Computed values

1. monoclinic CsK3Cd2Pb2 (space group Pm, no. 6): r²SCAN shifted to the HSE06 gap with spin–orbit coupling calculated onset above band gap 0.37 eV, onset of direct absorption at 10 per μm 1.26 eV, direct absorption at 589 nm 63 per μm, efficiency of an ideal solar cell 0.5 μm thick by direct absorption 3.3 %
2. La2CoIrO6 (space group P21/c): r²SCAN+U shifted to the HSE06 gap calculated onset above band gap 0.08 eV, onset of direct absorption at 10 per μm 1.55 eV, direct absorption at 589 nm 3.2 per μm, efficiency of an ideal solar cell 0.5 μm thick by direct absorption 26.4 %
3. rhombohedral Cs3K2AgSb2 (space group R-3m, no. 166): r²SCAN+rVV10 shifted to the HSE06 gap calculated onset above band gap 0.36 eV, onset of direct absorption at 10 per μm 2.43 eV, direct absorption at 589 nm 0.00 per μm, efficiency of an ideal solar cell 0.5 μm thick by direct absorption 16.0 %
4. orthorhombic V2O(PO4)2 (space group Pnma, no. 62): r²SCAN+U shifted to the HSE06 gap calculated onset above band gap 0.00 eV, onset of direct absorption at 10 per μm 2.60 eV, direct absorption at 589 nm 0.00 per μm, efficiency of an ideal solar cell 0.5 μm thick by direct absorption 10.8 %
5. tetragonal Rb2K2SI2 (space group I4/mmm, no. 139): r²SCAN+rVV10 shifted to the HSE06 gap calculated onset above band gap 0.24 eV, onset of direct absorption at 10 per μm 4.96 eV, direct absorption at 589 nm 0.00 per μm, efficiency of an ideal solar cell 0.5 μm thick by direct absorption 9.9 %
6. tetragonal NaFe2F6 (space group P42nm, no. 102): r²SCAN+U shifted to the HSE06 gap calculated onset above band gap 2.26 eV, onset of direct absorption at 10 per μm 4.01 eV, direct absorption at 589 nm 0.00 per μm, efficiency of an ideal solar cell 0.5 μm thick by direct absorption 0.1 %
7. monoclinic Ca3MgPa2N6 (space group C2/m, no. 12): r²SCAN shifted to the HSE06 gap calculated onset above band gap 0.58 eV, onset of direct absorption at 10 per μm 3.36 eV, direct absorption at 589 nm 0.00 per μm, efficiency of an ideal solar cell 0.5 μm thick by direct absorption 6.3 %
8. orthorhombic Au4I3Cl (space group Cmm2, no. 35): r²SCAN+rVV10 shifted to the HSE06 gap calculated onset above band gap 0.75 eV, onset of direct absorption at 10 per μm 3.23 eV, direct absorption at 589 nm 0.00 per μm, efficiency of an ideal solar cell 0.5 μm thick by direct absorption 6.2 %
9. monoclinic CsSiTe3 (space group Cc, no. 9): r²SCAN+rVV10 shifted to the HSE06 gap calculated onset above band gap 0.11 eV, onset of direct absorption at 10 per μm 2.24 eV, direct absorption at 589 nm 5.3 per μm, efficiency of an ideal solar cell 0.5 μm thick by direct absorption 23.3 %
10. monoclinic Tl3Dy2SbTe6 (space group C2/m, no. 12): r²SCAN+rVV10 shifted to the HSE06 gap (remark: 4f levels left out) calculated onset above band gap 0.88 eV, onset of direct absorption at 10 per μm 1.91 eV, direct absorption at 589 nm 23 per μm, efficiency of an ideal solar cell 0.5 μm thick by direct absorption 9.9 %
11. monoclinic Ba5Co5O14 (space group C2, no. 5): r²SCAN+U shifted to the HSE06 gap calculated onset above band gap 0.15 eV, onset of direct absorption at 10 per μm 2.79 eV, direct absorption at 589 nm 0.00 per μm, efficiency of an ideal solar cell 0.5 μm thick by direct absorption 10.4 %
12. monoclinic W2SeS3 (space group Pm, no. 6): r²SCAN+rVV10 shifted to the HSE06 gap calculated onset above band gap 0.68 eV, onset of direct absorption at 10 per μm 2.31 eV, direct absorption at 589 nm 0.00 per μm, efficiency of an ideal solar cell 0.5 μm thick by direct absorption 11.9 %